Computed values

crystal	system	functional	remark	result
O vacancy near the interface of SiO2 on Si3N4 (model 2)	site in the amorphous SiO2 film, 1.3 Å off interface 1, CN = 2 (Si)	TASK	one site in one model; includes a wider rearrangement of the stack; the same calculation in HSE06 missed its lab check	(0/-1) charge transition level above the VBM of amorphous Si3N4 2.77 eV; (-1/-2) charge transition level above the VBM of amorphous Si3N4 3.64 eV
an N vacancy near the interface of amorphous Al2O3 on amorphous Si3N4	1.2 Å into the amorphous Si3N4 from interface 2, at a site bonded to 3 Si	HISS	one site in one model; the defect moves or rebonds away from this site; the same calculation in HSE06 missed its lab check	(+1/-1) charge transition level above the VBM of amorphous Si3N4 2.83 eV